At the DFT-r2SCAN level, monoclinic RbKTa2O6 (space group Cm, monoclinic) shows a ρ of 7.46 g/cm^3, a signed distance to the hull of all other phases (positive above) of 11 meV per atom and an atomization energy per atom of 6.33 eV per atom. According to DFT-r2SCAN, cubic Cs2Rb2(N3)3Br (space group Pn-3, cubic) has a ρ of 3.34 g/cm^3, a signed distance to the hull of all other phases (positive above) of 18 meV per atom and an atomization energy per atom of 3.81 eV per atom. At the DFT-r2SCAN level, rhombohedral Ba2ZnBr6 (space group R-3, rhombohedral) shows a ρ of 4.83 g/cm^3 and an atomization energy per atom of 3.48 eV per atom. At the DFT-r2SCAN level, orthorhombic Hf7Zn (space group Fmm2, orthorhombic) shows a ρ of 12.81 g/cm^3, a signed distance to the hull of all other phases (positive above) of 73 meV per atom, an atomization energy per atom of 5.75 eV per atom and a Fermi-level density of states of 0.68 per eV per atom. According to DFT-r2SCAN, NdAlGe (space group I41md) has a ρ of 6.06 g/cm^3, a signed distance to the hull of all other phases (positive above) of -61 meV per atom and a Fermi-level density of states of 0.06 per eV per atom. According to r²SCAN+rVV10, tetragonal Tl3Te4Br (space group P4/mmm, tetragonal) has a ρ of 7.19 g/cm^3, a signed distance to the hull of all other phases (positive above) of 43 meV per atom, an atomization energy per atom of 2.66 eV per atom and a Fermi-level density of states of 0.23 per eV per atom. At the DFT-r2SCAN level, pyrite-type SnO2 (space group Pa-3) shows a ρ of 7.54 g/cm^3, a signed distance to the hull of all other phases (positive above) of 99 meV per atom and an atomization energy per atom of 4.75 eV per atom. In the lab, SnO2 (cassiterite, P42/mnm) shows a density of 6.95 g/cm³ (single crystal). In the lab, SnO2 (tetragonal, P42/mnm) shows a cohesive energy of 4.7372 eV per atom (0 K). According to DFT-r2SCAN, monoclinic Mg2Zn2Si5P7 (space group P2, monoclinic) has a ρ of 2.76 g/cm^3, a signed distance to the hull of all other phases (positive above) of 105 meV per atom and an atomization energy per atom of 3.66 eV per atom. According to DFT-r2SCAN, monoclinic Hg2MoO4·H2O (space group P21, monoclinic) has a ρ of 6.16 g/cm^3, a signed distance to the hull of all other phases (positive above) of 32 meV per atom and an atomization energy per atom of 3.79 eV per atom. At the DFT-r2SCAN level, trigonal Ti2CH (space group P3m1, trigonal) shows a ρ of 4.41 g/cm^3, a signed distance to the hull of all other phases (positive above) of 12 meV per atom, an atomization energy per atom of 5.62 eV per atom and a Fermi-level density of states of 0.52 per eV per atom. At the DFT-r2SCAN level, V2Ni (space group I4/mcm) shows a ρ of 7.01 g/cm^3, a signed distance to the hull of all other phases (positive above) of 105 meV per atom, an atomization energy per atom of 4.74 eV per atom and a Fermi-level density of states of 0.97 per eV per atom. At the DFT-r2SCAN level, hexagonal Ca2MgAl3 (space group P63/mmc, hexagonal) shows a ρ of 2.27 g/cm^3, a signed distance to the hull of all other phases (positive above) of 22 meV per atom, an atomization energy per atom of 3.06 eV per atom and a Fermi-level density of states of 0.55 per eV per atom.